First-principles data

crystal	case	theory	remark	ΔE$_B$(Zn 1s, initial state) with respect to the pristine-film Zn average [eV]	defect-induced initial-state shift in the Zn 1s binding energy of the same atom [eV]
amorphous Ga-Zn oxide (Ga:Zn = 1:5)	Zn atom (bonded to 4 O; 3.80 Å from the defect) at interstitial H (charge +1; as a hydroxyl; nearest metals Zn at 2.4 Å, Zn at 2.6 Å, Zn at 3.1 Å, Ga at 3.1 Å and Zn at 3.1 Å)	r2SCAN meta-GGA	not checked against measurements; a learned potential made the glass; without the cell's charged background, about 0.2 eV higher per unit of positive charge; with the core hole its sign may differ	-0.11	-0.02